First-principles data

At the r2SCAN level, an O atom (bonded to 1 In and 3 Zn; to 2 In and 2 Zn without the defect; 3.54 Å from the defect) at an O vacancy (charge +2; the missing O was bonded to 1 In and 3 Zn; nearest metals Zn at 2.1 Å, In at 2.2 Å, Zn at 2.7 Å, Zn at 2.8 Å and Ga at 3.3 Å) in low-density a-InGaZnO₄ (ρ = 5.53 g/cm³) (remark: not checked against measurements; a learned potential made the glass; without the cell's charged background, about 0.2 eV higher per unit of positive charge; with the core hole its sign may differ) shows an initial-state oxygen 1s core-electron binding energy minus its mean value in the film without defects of 0.20 eV and an initial-state chemical shift of the O 1s XPS binding energy from the same atom's defect-free value of 0.39 eV.